Within r2SCAN+rVV10, Bi₂MnS₄ (Fd3̄m, no. 227) is found to have a maximum phonon frequency of 313 cm^-1, a mean phonon frequency of 160 cm^-1, a Debye temperature from the mean phonon frequency of 306 K, a largest gap in the phonon spectrum of 28 cm^-1, a zero-point energy of 29.7 meV per atom and an isochoric specific heat capacity (298 K) of 0.273 J/g·K.
Within r²SCAN, Ag₂BiO₃ (Pnn2, no. 34) is found to have a maximum phonon frequency of 520 cm^-1, a highest zone-center longitudinal optical phonon frequency of 516 cm^-1, a mean phonon frequency of 225 cm^-1, a Debye temperature from the mean phonon frequency of 432 K, a largest gap in the phonon spectrum of 49 cm^-1 and a zero-point energy of 41.8 meV per atom.
Within r²SCAN, CaScGaS₄ (Imma, no. 74) is found to have a maximum phonon frequency of 409 cm^-1, a highest zone-center longitudinal optical phonon frequency of 409 cm^-1, a mean phonon frequency of 216 cm^-1, a Debye temperature from the mean phonon frequency of 415 K, a largest gap in the phonon spectrum of 0 cm^-1 and a zero-point energy of 40.2 meV per atom.
Within r²SCAN, HfCuSi₂ (P4/nmm, no. 129) is found to have a maximum phonon frequency of 382 cm^-1, a mean phonon frequency of 223 cm^-1, a Debye temperature from the mean phonon frequency of 427 K, a largest gap in the phonon spectrum of 24 cm^-1, a zero-point energy of 41.4 meV per atom and an isochoric specific heat capacity (298 K) of 0.300 J/g·K.
BiO2 (C2/c) was studied in r²SCAN, where its maximum phonon frequency equals 672 cm^-1, its mean phonon frequency equals 300 cm^-1, its Debye temperature from the mean phonon frequency equals 576 K, its largest gap in the phonon spectrum equals 12 cm^-1, its zero-point energy equals 55.8 meV per atom and its isochoric specific heat capacity (298 K) equals 0.253 J/g·K.
Within r²SCAN, La₃BeVS₇ (P6₃, no. 173) (remark: may be too low, without LO-TO splitting) is found to have a maximum phonon frequency of 543 cm^-1.
BaLaSi4N7 (P63mc) was studied in r²SCAN, where its maximum phonon frequency equals 1069 cm^-1, its highest zone-center longitudinal optical phonon frequency equals 1069 cm^-1, its mean phonon frequency equals 481 cm^-1, its Debye temperature from the mean phonon frequency equals 922 K, its largest gap in the phonon spectrum equals 41 cm^-1 and its zero-point energy equals 89.4 meV per atom.
Within r2SCAN+rVV10, AgVP₂S₆ (P2/c, no. 13) is found to have a maximum phonon frequency of 654 cm^-1, a mean phonon frequency of 255 cm^-1, a Debye temperature from the mean phonon frequency of 490 K, a largest gap in the phonon spectrum of 76 cm^-1, a zero-point energy of 47.5 meV per atom and an isochoric specific heat capacity (298 K) of 0.516 J/g·K.
Within r²SCAN, B2 ZrRu (Pm-3m) is found to have a maximum phonon frequency of 282 cm^-1, a mean phonon frequency of 173 cm^-1, a Debye temperature from the mean phonon frequency of 331 K, a largest gap in the phonon spectrum of 0 cm^-1, a zero-point energy of 32.1 meV per atom and an isochoric specific heat capacity (298 K) of 0.244 J/g·K.
Within r2SCAN+U, Ba2CoTiO6 (C2/m) is found to have a maximum phonon frequency of 786 cm^-1, a mean phonon frequency of 310 cm^-1, a Debye temperature from the mean phonon frequency of 596 K, a largest gap in the phonon spectrum of 0 cm^-1, a zero-point energy of 57.7 meV per atom and an isochoric specific heat capacity (298 K) of 0.422 J/g·K.
Within r2SCAN+rVV10, SnN₂Se₂ (C2/m, no. 12) is found to have a maximum phonon frequency of 2401 cm^-1, a mean phonon frequency of 266 cm^-1, a Debye temperature from the mean phonon frequency of 511 K, a largest gap in the phonon spectrum of 2136 cm^-1, a zero-point energy of 49.6 meV per atom and an isochoric specific heat capacity (298 K) of 0.370 J/g·K.
Within r²SCAN, CuInGeS4 (I-4) is found to have a maximum phonon frequency of 397 cm^-1, a highest zone-center longitudinal optical phonon frequency of 397 cm^-1, a mean phonon frequency of 211 cm^-1, a Debye temperature from the mean phonon frequency of 404 K, a largest gap in the phonon spectrum of 60 cm^-1 and a zero-point energy of 39.1 meV per atom.